DFT results

crystal  system  theory  remark  result
amorphous In-Ga-Zn oxide (In:Ga:Zn = 1:4:1)  O atom (bonded to 1 In, 1 Ga and 1 Zn at 1.82 to 2.19 Å), defect-free, quenched sample 6  LAK on r2SCAN geometries  such values missed their lab check; a learned potential made the glass  quadrupole coupling C_Q of ¹⁷O 4.02 MHz
hydroxylated wurtzite ZnO(10-10), with 3.0 terminal OH, 3.0 bridging OH and 3.0 H2O per nm²  C atom (in C4H10AlO; bonded to 3 H and Al) of the adsorbed product of the step O-H* + AlMe2(OiPr) → O-AlMe(OiPr)* + CH4, coverage 0.75 per nm²  r2SCAN ΔSCF on r2SCAN+rVV10 geometries  not checked against measurements; the product may have lower forms  core-level C 1s binding-energy shift (relative to C bonded to 3 H and Al in gaseous AlMe2(OiPr)) -1.30 eV; initial-state part of the C 1s shift (relative to C bonded to 3 H and Al in gaseous AlMe2(OiPr)) -0.50 eV; final-state (screening) part of the C 1s shift (relative to C bonded to 3 H and Al in gaseous AlMe2(OiPr)) -0.80 eV
amorphous indium gallium oxide with an atomic In:Ga ratio of 1:2  Ga atom (bonded to 5 O; 3.36 Å from the defect) at interstitial H (charge -1; as H on metal; nearest metals Ga at 1.6 Å, Ga at 2.2 Å, Ga at 2.6 Å, In at 2.8 Å and Ga at 3.1 Å)  r2SCAN  such values missed their lab check; a learned potential made the glass; usually not the lowest form at this charge  quadrupole coupling C_Q of ⁷¹Ga 20.8 MHz; field-gradient asymmetry η 0.16
Br-adsorbed Si(111) (θ = 2.6 Br/nm², clean starting surface: 2×2 with adatoms and rest atoms)  surface unit cell of 1.53 nm²  HSE06//r2SCAN+rVV10  r2SCAN+rVV10 missed its lab check on level shifts  shift of the vacuum level from the unmodified surface (against the potential deep in the slab) 0.36 eV